When intermetallic TiAgIn in Cmcm is calculated with r2SCAN, the mean Bader charge (Ti) is 0.90 e, the mean Bader charge (Ag) is -0.35 e and the mean Bader charge (In) is -0.54 e.
We ran r2SCAN on the titanium copper nitride Ti<sub>2</sub>CuN in Cmcm and found that its mean Bader charge (Ti) is 1.44 e, its mean Bader charge (Cu) is -0.97 e and its mean Bader charge (N) is -1.92 e.